With r²SCAN+U, we obtain for PbCu3O4 (Pm-3n, cubic) a shear modulus of 41 GPa and a Young's modulus of 112 GPa.

Calculations on ordered W0.75Mo0.25C (Fmm2, orthorhombic) with r²SCAN yield a shear modulus of 285 GPa and a Young's modulus of 689 GPa.

Calculations on Sr2ZnO2Se (R3m, rhombohedral) with r²SCAN yield a shear modulus of 27 GPa and a Young's modulus of 73 GPa.

Calculations on CeCmO4 (P4/nmm, tetragonal) with r²SCAN yield a shear modulus of 53 GPa and a Young's modulus of 145 GPa.

With r²SCAN, we obtain for TaNiB (Cmcm, orthorhombic) a shear modulus of 165 GPa and a Young's modulus of 412 GPa.

Calculations on Ac7ZnGa3ThN12 (P-1, triclinic) with r²SCAN+rVV10 yield a shear modulus of 63 GPa and a Young's modulus of 162 GPa.

Calculations on Y6In2O (Fm-3m) with r²SCAN yield a shear modulus of 32 GPa and a Young's modulus of 83 GPa.

Calculations on Ca2LaYGa2O8 (P21/m, monoclinic) with r²SCAN yield a shear modulus of 51 GPa and a Young's modulus of 135 GPa.

Calculations on KCa2Ni2Ru4Si2P4 (I4/mmm, tetragonal) with r²SCAN yield a shear modulus of 50 GPa and a Young's modulus of 126 GPa.

Calculations on Na4BC11(BH4)2 (C2, monoclinic) with r²SCAN+rVV10 yield a shear modulus of 61 GPa and a Young's modulus of 148 GPa.

With r²SCAN, we obtain for La5NSe4 (C2/m) a shear modulus of 41 GPa and a Young's modulus of 103 GPa.

With r²SCAN, we obtain for KBiS2 (C2/m) a shear modulus of 20 GPa and a Young's modulus of 53 GPa.

With r²SCAN+rVV10, we obtain for CsK5Mg6F18 (Cmcm) a shear modulus of 44 GPa and a Young's modulus of 109 GPa.

Calculations on AgNb3Se6 (Cmc21) with r²SCAN yield a shear modulus of 20 GPa and a Young's modulus of 52 GPa.

Calculations on Ni3Cu6Ag2Au2Al6 (Cmmm, orthorhombic) with r²SCAN yield a shear modulus of 46 GPa and a Young's modulus of 126 GPa.

Calculations on Ti3Cr2Si3 (P63/mcm) with r²SCAN yield a shear modulus of 101 GPa and a Young's modulus of 247 GPa.